Q: What does r²SCAN give for Hg2SnSiSb4 (space group I-4)?
A: The lowest optical-branch frequency at the BZ center (negative for an imaginary mode) is 20.96 1/cm.

Task: estimate the HSE06 result for monoclinic Al2Na2OSe3 (space group C2, #5).
Answer: lowest optical-branch frequency at the BZ center (negative for an imaginary mode) 61.59 1/cm

Task: estimate the HSE06 result for Li2Ge (space group Cmcm).
Answer: lowest optical-branch frequency at the BZ center (negative for an imaginary mode) -57.46 1/cm

Task: estimate the LDA result for CrB-type YSi.
Answer: lowest optical-branch frequency at the BZ center (negative for an imaginary mode) 152.3 1/cm

Task: estimate the PBEsol result for monoclinic SnCaNa2STe3 (space group Cm, #8) ((100)-plane biaxial strain: +1%).
Answer: lowest optical-branch frequency at the BZ center (negative for an imaginary mode) 26.85 1/cm

Q: What does r²SCAN give for HgSc2Se2Te2 (space group C2)?
A: The lowest optical-branch frequency at the BZ center (negative for an imaginary mode) is 23.99 1/cm, the average high-frequency dielectric constant is 7.074 and the long-wavelength index of refraction (isotropic average) is 2.660.

Task: estimate the PBEsol result for orthorhombic AlCsSeS (space group Ama2, #40) (-0.5% axial strain in the [001] direction).
Answer: lowest optical-branch frequency at the BZ center (negative for an imaginary mode) 28.33 1/cm, average high-frequency dielectric constant 3.547 and long-wavelength index of refraction (isotropic average) 1.883

Task: estimate the r²SCAN result for monoclinic Ca3Sr3GeO8 (space group C2/m, #12) ((001)-plane biaxial strain: -3%).
Answer: lowest optical-branch frequency at the BZ center (negative for an imaginary mode) 74.97 1/cm, average high-frequency dielectric constant 3.409 and long-wavelength index of refraction (isotropic average) 1.846

Task: estimate the LDA result for monoclinic BiAl2SbTe4 (space group P2/m, #10).
Answer: lowest optical-branch frequency at the BZ center (negative for an imaginary mode) 10.10 1/cm

Task: estimate the PBEsol result for tetragonal Al4GaP2As3 (space group I-4m2, #119) (-1.5% axial strain in the [110] direction).
Answer: lowest optical-branch frequency at the BZ center (negative for an imaginary mode) 70.77 1/cm, average high-frequency dielectric constant 9.508 and long-wavelength index of refraction (isotropic average) 3.083

Q: What does PBEsol give for monoclinic VRbCl6 (space group C2/m, #12)?
A: The lowest optical-branch frequency at the BZ center (negative for an imaginary mode) is 38.11 1/cm.

Task: estimate the SevenNet-l3i5 (machine-learned potential) result for rhombohedral AuLaSeTe (space group R-3m, #166).
Answer: lowest optical-branch frequency at the BZ center (negative for an imaginary mode) 25.38 1/cm

Q: What does LDA+U give for tetragonal VNa3O4 (space group I-42m, #121)?
A: The lowest optical-branch frequency at the BZ center (negative for an imaginary mode) is 136.6 1/cm, the average high-frequency dielectric constant is 2.751, the long-wavelength index of refraction (isotropic average) is 1.659 and the optical birefringence (extraordinary minus ordinary) is -0.003.

Q: What does r²SCAN give for orthorhombic W5Ta (space group Cmmm, #65) (external pressure of 6 GPa)?
A: The lowest optical-branch frequency at the BZ center (negative for an imaginary mode) is 155.2 1/cm.

Q: What does HSE06 give for Y2In2GaN5 (space group R-3m)?
A: The lowest optical-branch frequency at the BZ center (negative for an imaginary mode) is 57.60 1/cm.

Task: estimate the PBEsol result for orthorhombic CoGe2 (space group Cmce, #64).
Answer: lowest optical-branch frequency at the BZ center (negative for an imaginary mode) 113.3 1/cm

Task: estimate the PET-OMat-S (machine-learned potential) result for orthorhombic Zn3CdSeTe3 (space group Pmm2, #25).
Answer: lowest optical-branch frequency at the BZ center (negative for an imaginary mode) 42.39 1/cm

Task: estimate the r²SCAN result for rhombohedral WY6O12 (space group R-3, #148) (+2.4% axial strain in the [0001] direction).
Answer: lowest optical-branch frequency at the BZ center (negative for an imaginary mode) 113.0 1/cm

Q: What does MACE-MPA-0 (machine-learned potential) give for Hf4Fe (space group I4/m) (at 6 GPa)?
A: The lowest optical-branch frequency at the BZ center (negative for an imaginary mode) is 39.72 1/cm.

Q: What does HSE06 give for tetragonal HgCd4SeTe4 (space group I-4, #82)?
A: The lowest optical-branch frequency at the BZ center (negative for an imaginary mode) is 35.21 1/cm.

Q: What does r²SCAN give for hexagonal Ga3Cu2La (space group P6/mmm, #191) ((10-10)-plane biaxial strain: -0.8%)?
A: The lowest optical-branch frequency at the BZ center (negative for an imaginary mode) is 88.47 1/cm.

Q: What does rVV10 give for Bi3AsO4F4 (space group P1)?
A: The lowest optical-branch frequency at the BZ center (negative for an imaginary mode) is 53.41 1/cm.

Task: estimate the HSE06 result for tetragonal Ga4YSr (space group I-4m2, #119).
Answer: lowest optical-branch frequency at the BZ center (negative for an imaginary mode) 60.41 1/cm

Task: estimate the r²SCAN result for CaHe2TiF6 (space group Fm-3m).
Answer: lowest optical-branch frequency at the BZ center (negative for an imaginary mode) 48.81 1/cm, average high-frequency dielectric constant 2.090, long-wavelength index of refraction (isotropic average) 1.446 and optical birefringence (extraordinary minus ordinary) 0.000